- trigonal GeHf<sub>2</sub>C<sub>3</sub> (P3m1): LDA (remark: doubtful) electron effective mass m* 0.55 m0
- half-Heusler NbIrGe (F-43m): PBEsol electron effective mass m* 0.22 m0
- monoclinic In<sub>2</sub>AlP<sub>2</sub>Sb (Cm): HSE06 electron effective mass m* 0.10 m0
- monoclinic CuAg<sub>2</sub>C<sub>3</sub>N<sub>3</sub>S<sub>3</sub> (Cm): PBEsol electron effective mass m* 0.55 m0